Compound & Symmetry & Case & Theory & Remark & Enthalpy of formation [eV per atom] \\
\hline
ScIrSi₃ & I4mm, no. 107 & - & LAK & doubtful: it includes the strain energy of another functional's geometry & -0.59 \\
SrFe2ZrO6 & R32 & - & DFT (PBE) & - & -2.12 \\
HfSi₃CGe₃ & Pmm2, no. 25 & - & PET-OMAD-S (machine-learned potential) & - & 0.09 \\
KBiRu2O6 & Imm2 & - & DFT (PBEsol) & doubtful & -1.17 \\
Pb2ZrSnO6 & P4/mmm & - & DFT (PBE) & doubtful: it includes the strain energy of another functional's geometry & -1.81 \\
KLaHf₂O₆ & P4/mmm, no. 123 & - & r2SCAN meta-GGA & - & -3.54 \\
Sr₂HfZrO₆ & Pmma, no. 51 & - & MACE-MPA-0 (machine-learned potential) & - & -3.48 \\
CdNiV₃O₁₀ & C2/m, no. 12 & - & PBE+U & - & -1.91 \\
WPtS₄ & - & two-dimensional crystal & DFT (PBEsol) & - & -0.37 \\
MoWS4 & P-6m2 & - & PET-OMat-S (machine-learned potential) & doubtful: it includes the strain energy of another functional's geometry & -0.83 \\
TaNbCSi & R3m, no. 160 & - & PET-OMAD-S (machine-learned potential) & - & -0.51 \\
Sb₂CS & R3m, no. 160 & - & DFT (PBEsol) & - & 0.67 \\
TiTaRu₄ & F4̄3m, no. 216 & - & DFT (PBE) & - & -0.10 \\
RuRhAl₂ & Fm3̄m, no. 225 & - & DFT (PBE) & - & -0.90 \\
IrCu₃ & Cmmm, no. 65 & - & MACE-MPA-0 (machine-learned potential) & - & 0.07 \\
BiSbTe₃ & Cc, no. 9 & - & PET-MAD-S 1.6 (machine-learned potential) & - & -0.11 \\